{"formula": "HCl attack on Ga(OH)2(H2O)–OZn(OH)(H2O)2 with rupture of the Ga–O bond in aqueous solution (molecular model of indium, gallium, zinc or tin oxides such as IGZO or ITO)", "case": "reactants plus 3 explicit H2O, preformed etchant complex conc. 1 M, incoming group attaches to the metal first", "xc": "r²SCAN-D4/SMD//B3LYP-D4", "remark": "this method missed its lab check; the change with temperature is unreliable; the metal has fewer neighbors than in many solids, so may react far more easily than its film; the metal may hold too few waters; ωB97M-V's barriers on metals are below measured ones; forms with a further bridge, which can be much lower, were left out", "log10 of the reaction rate per bond in 1/s from the Eyring equation at 80 °C with the preassociated etchant complex at 1 M": 7.4}
{"formula": "reaction Ti(NH3)CpCl3* → Ti(HCl)(NH2)CpCl2* on N/Ti-terminated TiN(100)", "xc": "optB88-vdW//rev-vdW-DF2", "remark": "this method puts whole depositions too far uphill", "ΔE of reaction with adsorbates at infinite separation [eV]": 1.19}
{"formula": "C", "sg": "Fd-3m", "case": "Hf on C's site, net spin 1 μB at charge +1 and 0 μB at charge 0", "xc": "HSE06 + one-dimensional multiphonon theory", "remark": "from an extrapolated curve; such values missed their lab check badly, and real capture can be far faster", "direct nonradiative multiphonon hole capture cross section at T = 300 K, initial charge state 0 [cm²]": 6.1e-15, "direct nonradiative multiphonon hole capture cross section at T = 150 K, initial charge state 0 [cm²]": 4.4e-15, "direct nonradiative multiphonon hole capture cross section at T = 450 K, initial charge state 0 [cm²]": 7.3e-15, "hole capture coefficient Cp at 300 K by direct multiphonon capture, initial charge state 0 [cm³/s]": 9.1e-08, "thermal activation energy of σp near 300 K, hole capture by the defect in charge state 0 [eV]": 0.01}
{"formula": "β-Si3N4(0001) with 6.0 NH2 and 6.0 NH per nm²", "case": "N atom (in BCl2H5HfN3; bonded to H, B and Hf; donating an H bond to N) of the adsorbed product of the step Hf-N-H* + BCl3 → Hf-N-BCl2* + HCl (earlier: HfCl4 binds at N-H and loses Cl as HCl, then NH3 replaces the grafted group's Cl with NH2, releasing HCl (three times)), coverage 0.67 per nm²", "xc": "PBEsol ΔSCF on r²SCAN+rVV10 geometries", "remark": "not checked against measurements; the product may have lower forms", "N 1s XPS peak shift in binding energy, referenced to N with 3 bonded H neighbours in NH3 vapour [eV]": -5.34}
{"formula": "Cu2O(100) slab with 5.6 bridge-bonded OH per nm² (native Cu oxide model)", "case": "full inhibitor layer of butanal (bound by butanal → C4H8O*), 1.43 nm² surface unit cell, packing density 5.6 molecules/nm²", "xc": "r²SCAN+rVV10", "remark": "sensitive to the site; this layer may not form", "average carbon–oxygen distance for the bonds that attach the adsorbate to the surface [angstrom]": 1.45, "average oxygen–copper distance for the bonds that attach the adsorbate to the surface [angstrom]": 1.90, "average Bader charge on each molecule's largest adsorbed fragment [e]": -0.10, "inhibitor-induced change in the dipole moment of the cell, relative to the uninhibited surface, positive if its positive end points away from the surface [e Å]": 0.12}
{"formula": "Si(001)-(2×1):H surface (termination intact outside the sites involved)", "case": "band of the rock of BH2 bonded to Ge and Si (one mode per cell) at the reacting site after the step BH3(g) → BH2* + H* (at the two atoms of one dimer (bare Si and bare Ge)), cell covering 2.4 square nanometres", "xc": "rev-vdW-DF2", "remark": "the product may have lower forms", "harmonic wavenumber [cm⁻¹]": 549}
{"formula": "HF2⁻-induced rupture of the Si–C bond of Si(OH)2F-CH2SiH3 (a molecular model of SiC or SiCO) in aqueous media", "case": "3 added explicit waters, c(etchant) = 1 mol/L, along the associative path", "xc": "B3LYP-D4/C-PCM", "remark": "this method missed its lab check", "free energy difference at 25 °C between the two points that fix the ωB97M-V barrier (upper minus lower) [kJ mol⁻¹]": 161.1}
{"formula": "α-Al2O3", "sg": "R-3c", "case": "interstitial N, in the lowest form on its migration path", "xc": "HSE06", "remark": "not checked against measurements", "min eig(Pij), elastic dipole tensor, q = -3, EF − E_VBM = 0 (positive for expansion) [eV]": 4.1, "median eigenvalue of Pij for q = -3 and EF = Ev (positive = lattice expansion) [eV]": 34.5, "largest principal elastic dipole component, q = -3, Fermi level referenced to and set at the VBM (positive sign for lattice dilation) [eV]": 39.9}
{"formula": "Ru (0001), bare", "case": "reaction RuO4 → RuO3* + O* at a full inhibitor layer of butanal (bound by butanal → C4H7O* + ½ H2; 3.8 per nm²), less one molecule per cell,, cell footprint 1.57 nm²", "xc": "rev-vdW-DF2//r²SCAN+rVV10", "remark": "not checked against measurements; the inhibitors move aside, over an unknown barrier", "reaction energy to the adsorbed products, relative to the separated reactants [eV]": -3.86}
{"formula": "gas-phase ion-pair formation e⁻ + CH2OMe → HCHO⁺ + CH3⁻ + e⁻", "case": "parent molecule: methoxymethyl radical", "xc": "r²SCAN-D4//ωB97X-D3(BJ)", "remark": "not checked against measurements", "reaction threshold energy from thermochemistry at 0 K [eV]": 11.12}
{"formula": "a Si dangling bond (backed by one Ge, one O and one Si) with As in place of the Si near the interface of HfO2/SiO2 on Si0.75Ge0.25(001) strained to Si", "case": "0.6 Å into the Si0.75Ge0.25 from interface 1, the upper (001) face of Si0.75Ge0.25 against SiO2", "xc": "HISS", "remark": "one site in one model; shallow levels aren't counted", "equilibrium defect charge state across the full band gap of Si0.75Ge0.25 [e]": 0.00}
{"formula": "gaseous Rh(CO)(NO)⁺", "case": "doublet, cation of: carbonyl(nitrosyl)rhodium", "xc": "ωB97X-D3(BJ)", "Hirshfeld partial charge on rhodium [e]": 0.62, "CO ligand charge (Hirshfeld) [e]": 0.16, "Hirshfeld charge on the nitrosyl ligand [e]": 0.22, "Hirshfeld spin population ρ_spin(Rh)": 1.37, "sum of Hirshfeld spin populations on C and O of the carbonyl ligand": 0.06, "Hirshfeld spin population on the nitrosyl ligand": -0.43}
{"formula": "Al solute at the fcc Ir Σ3 (111)[1-10] STGB (coherent twin)", "case": "substitutional at Ir site, 1.3 solute atoms/nm²", "xc": "LAK + Landauer transport", "remark": "the same calculation in r2SCAN missed its lab check on pure metals' clean boundaries; may not be converged", "solute-induced increase in specific grain boundary resistance [fΩ m²]": 0.112, "areal resistance [fΩ m²]": 0.212, "average electron reflection coefficient [%]": 28.2, "Landauer conductance per unit cross-sectional area [×10¹⁵ S/m²]": 1.334}
{"formula": "vacancy-compensated La-doped Pca2₁ HfO2, La on 6.25% of cation sites and vacancies on 1.56% of O sites", "case": "(111) film, in-plane biaxial strain -2%, a single quasi-random Hf30La2O63 configuration", "xc": "LDA", "remark": "not checked against measurements", "computed energy gap (counting any defect levels) [eV]": 3.46}
{"formula": "Hf(NEtMe)4 adsorbed on bare W(110)", "case": "undissociated, 0.67 molecules/nm²", "xc": "r²SCAN+rVV10", "remark": "this method missed its lab check", "electronic adsorption energy ΔE_ads, exothermic negative [eV]": -3.90}
{"formula": "amorphous In-Ga-Zn oxide (In:Ga:Zn = 1:3:6)", "case": "In atom (bonded to 5 O; to 6 O without the defect; 2.59 Å from the defect) at an O vacancy (charge +2; the missing O was bonded to 1 In, 2 Ga and 1 Zn; nearest metals Zn at 2.3 Å, In at 2.6 Å, Ga at 2.8 Å, Ga at 2.9 Å and Ga at 3.1 Å)", "xc": "HSE06 on r²SCAN geometries", "remark": "such values missed their lab check, which had only other elements; a learned potential made the glass", "indium-115 quadrupolar coupling C_Q [MHz]": 386}
{"formula": "hydroxylated (-111) surface of monoclinic ZrO2, with 4.5 bridging OH groups per nm²", "case": "reaction O-H* + HfI4 → O-HfI3* + HI, cell footprint 1.33 nm²", "xc": "rev-vdW-DF2//r²SCAN+rVV10", "remark": "r2SCAN+rVV10 missed its lab check on barriers; a lower path may exist; includes a rearrangement of the surface; other bonds change too", "barrier height measured from the adsorbed state [eV]": 1.14}
{"formula": "amorphous InGaZnO4 generated with a cooling rate of 270 K/ps", "case": "O atom (bonded to 3 In; 2.69 Å from the defect) at an O vacancy holding two H (charge 0; as two H on metals; the missing O was bonded to 2 In and 1 Ga; nearest metals Ga at 1.8 Å, In at 2.3 Å, Zn at 2.8 Å, In at 2.9 Å and Zn at 3.5 Å)", "xc": "HSE06 on r²SCAN geometries", "remark": "such values missed their lab check; a learned potential made the glass; includes a lasting rearrangement of the glass", "NQCC C_Q for ¹⁷O [MHz]": 5.92}
{"formula": "AlN(10-10) surface terminated by one NH2 per top-layer Al and one H per top-layer N", "case": "reaction N-H* + HfCl4 → N-HfCl3* + HCl (first ligand exchange), cell cross-section 0.93 nm² parallel to the surface", "xc": "r²SCAN+rVV10", "remark": "not checked against measurements; other bonds change too", "reaction energy from separated reactants to separated products [eV]": -0.45, "E_rxn with the gaseous product still adsorbed, relative to the separated reactants [eV]": -1.72, "desorption energy E_des (gaseous product) [eV]": 1.27}
{"formula": "aqueous reaction SiF3-NHSiH3 + HF + H3O⁺ (Si–N cleavage, silicon nitride cluster model)", "case": "associative route in 1 M pre-associated etchant with 3 extra explicit solvent waters", "xc": "ωB97M-V/SMD//B3LYP-D4", "remark": "this method missed its lab check; rough, as its top isn't a saddle; ωB97M-V's Si-N barriers are far below those from measured etch rates", "gas-phase electronic energy term in the Gibbs free energy barrier ΔG‡ at 25 °C [kJ mol⁻¹]": -4.3, "continuum solvation contribution to the Gibbs energy of activation at 25 °C [kJ mol⁻¹]": 85.9, "zero-point energy contribution to the Gibbs free energy of activation at 25 °C [kJ mol⁻¹]": -16.1, "thermal correction to ΔH‡ at 25 °C (ZPE not included) [kJ mol⁻¹]": 9.1, "entropy term (-TΔS) of the free energy barrier at 25 °C [kJ mol⁻¹]": -19.8}
{"formula": "Ta", "sg": "Im-3m", "case": "free-standing 1.4 nm thick (110) film, 6 atomic layers, 300 K, current along [001]", "xc": "PBEsol on rescaled r²SCAN geometries", "remark": "not checked against measurements", "G_ball/W (ΔEF = -0.2 eV) [G₀/nm]": 31.2, "G_ball/W (ΔEF = -0.1 eV) [G₀/nm]": 30.1, "G_ball/W (ΔEF = +0.1 eV) [G₀/nm]": 29.8, "G_ball/W (ΔEF = +0.2 eV) [G₀/nm]": 28.4}
{"formula": "oxygen vacancy in TiN(001)/a-Ta2O5/TiN(001) stack with 5.2 extra O atoms per nm²", "case": "2.0 Å from the outermost electrode layer at interface 1, site with 1 Ta + 1 Ti nearest neighbours, areal density 8.6×10¹³ cm⁻²", "xc": "LAK", "remark": "one site in one model; not checked against measurements", "formation energy at the metal gate Fermi level, chemical potential from O2 molecules [eV]": 4.22, "scavenging energy to move this site's O into the electrode (negative if favourable), on an inner site of the electrode's N, which is pushed towards the interface or into it [eV]": 4.57, "O scavenging energy with this site's O substituting at an already empty N site in the electrode (negative = energy gain) [eV]": -0.38, "segregation energy of this site's O to the nearer interface (negative = segregation favored) [eV]": 2.65}
{"formula": "vacancy-compensated Ba-doped Pca2₁ Hf0.5Zr0.5O2, Ba on 6.25% of cation sites and vacancies on 3.12% of O sites", "case": "single-domain (001) epitaxial film at -2% in-plane biaxial strain, single Hf15Zr15Ba2O62 SQS, 1 ∥ long axis, 3 ∥ polarization defined relative to the fluorite phase", "xc": "r²SCAN+rVV10", "remark": "not checked against measurements; functionals disagree widely", "piezoelectric constant e33 [C/m²]": -1.04}
{"formula": "one V atom on freestanding single-layer h-BN with an isolated N monovacancy", "case": "as adsorbed, incident from above, supercell with 71 atoms in the sheet", "xc": "r²SCAN+rVV10", "HOMO energy relative to the vacuum level on the atom's side [eV]": -3.69, "bottom empty electronic level, measured from the vacuum level on the side where the atom sits [eV]": -2.23}